Simulation summary

- HfF4 (-111), reaction Hf* + 4 F* + 3 H2(g) → Hf vacancy + HfH3F(g) + 3 HF(g) at a top Hf atom (originally bonded to 6 F), 1.78 nm² cell: ωB97M-V//r²SCAN+rVV10 (remark: r2SCAN+rVV10 missed its lab check on which materials etch) total reaction energy per atom removed 9.49 eV